Simulation summary

L12 Fe3Ga (space group Pm-3m), Cd substituting for Ga, 1 in 8
functional: AM05
density of states within about 0.4 eV of the Fermi level: 0.710 states/eV per atom
spin polarisation near the Fermi level: -39.40 %
net spin moment of the cell: 56.57 μB
largest spin moment on one atom: 2.395 μB

Cu-Rh-Al compound CuRhAl3 (space group P3m1, #156)
functional: PET-OMat-S (machine-learned potential)
volume: 15.3 Å³ per atom

GeO5SrZr (space group C2/c, #15), tin substituting for zirconium, 1 in every 4 substituted
functional: DFT (r2SCAN)
lattice constant a: 6.964 Å
lattice constant b: 9.346 Å
lattice constant c: 7.486 Å
mean distance from the doped site to its 6 nearest neighbours: 2.073 Å
change in volume per atom: -1.040 %

ClSbSe (space group R-3m, #166), 2D sheet, thickness of 2 layers
functional: r2SCAN+D3(BJ)
mean electron mass: 0.19 electron masses